DFT results

r2SCAN meta-GGA predicts that O16 P4 Sr7 Ti9 (P4/mmm) has a transport spin polarization (negative if minority spins dominate) of 0.0 %.